Computed values

With HSE06, we obtain for triclinic Cd3K2Cs2O5 (P-1) a net spin moment of 0.0 μ_B/atom.
Calculations on rhombohedral IGZO (R3m) with r²SCAN yield a net spin moment of 0.0 μ_B/atom.
With r²SCAN+rVV10, we obtain for monoclinic HgAg2GeSe3S (Cm) a net spin moment of 0.0 μ_B/atom.
Calculations on monoclinic HgCu2GeTeS3 (Cm) with HSE06 yield a net spin moment of 0.0 μ_B/atom.
With r²SCAN+rVV10, we obtain for cubic Ga2Ir (Fm-3m) a net spin moment of 0.0 μ_B/atom.
Calculations on beta-gallium monosulfide (P63/mmc) with HSE06+D3 yield a net spin moment of 0.0 μ_B/atom.
Calculations on triclinic TiCa4N4 (P-1) with HSE06+D3 yield a net spin moment of 0.0 μ_B/atom.
Calculations on hexagonal AlYCO (P63mc) with HSE06 yield a net spin moment of 0.0 μ_B/atom.
With r²SCAN, we obtain for monoclinic V2Ta2C3 (C2/m) a net spin moment of 0.0 μ_B/atom.
With r²SCAN, we obtain for HfZr2C (R-3m) a net spin moment of 0.0 μ_B/atom.
With r²SCAN, we obtain for MgGaAlS4 (Pnma) a net spin moment of 0.0 μ_B/atom.
With r²SCAN, we obtain for orthorhombic TaZn2N3 (Cmc21) a net spin moment of 0.0 μ_B/atom.
With r²SCAN+rVV10, we obtain for orthorhombic BiPd4As3 (Imm2) a net spin moment of 0.0 μ_B/atom.
Calculations on tetragonal GaMg2CuTe4 (I-42m) with r²SCAN yield a net spin moment of 0.0 μ_B/atom.
Calculations on tetragonal TaYGe (P4/nmm) with r²SCAN yield a net spin moment of 0.2 μ_B/atom.
With r²SCAN, we obtain for orthorhombic Cu3Ba2Ge5 (Ibam) a net spin moment of 0.0 μ_B/atom.
Calculations on GeSi2Te6 (C2/c) with r²SCAN+rVV10 yield a net spin moment of 0.0 μ_B/atom.
Calculations on monoclinic ZnCu2GeTe2S2 (C2) with r²SCAN yield a net spin moment of 0.0 μ_B/atom.
With r²SCAN, we obtain for rhombohedral GaCu2Sr (R-3m) a net spin moment of 0.0 μ_B/atom.
With r²SCAN, we obtain for monoclinic PdCaBa3 (Cm) a net spin moment of 0.0 μ_B/atom.
Calculations on tetragonal SnHf2Sc (P4/mmm) with r²SCAN yield a net spin moment of 0.0 μ_B/atom.
With r²SCAN, we obtain for rhombohedral Zr7Ba2O16 (R-3) a net spin moment of 0.0 μ_B/atom.
With r²SCAN, we obtain for rhombohedral strontium tellurite (R-3) a net spin moment of 0.0 μ_B/atom.
Calculations on NaMn3I8 (R-3m) with r²SCAN+rVV10 yield a net spin moment of 1.2 μ_B/atom.
With r²SCAN, we obtain for smithite (AgAsS2) (C2/c) a net spin moment of 0.0 μ_B/atom.
Calculations on orthorhombic AuCuS (Cmcm) with r²SCAN yield a net spin moment of 0.0 μ_B/atom.
Calculations on Fe2Mo Laves phase with r²SCAN yield a net spin moment of 1.8 μ_B/atom.
Calculations on monoclinic Au2Ba4O7 (P21/c) with r²SCAN+U yield a net spin moment of 0.0 μ_B/atom.
With r²SCAN, we obtain for AcMg (Pm-3m) a net spin moment of 0.0 μ_B/atom.
Calculations on orthorhombic cadmium tellurate (Pbcn) with r²SCAN yield a net spin moment of 0.0 μ_B/atom.
Calculations on tetragonal InMg2CuSe4 (I-42m) with r²SCAN+rVV10 yield a net spin moment of 0.0 μ_B/atom.
With r²SCAN+rVV10, we obtain for monoclinic AsTeSe (C2/m) a net spin moment of 0.0 μ_B/atom.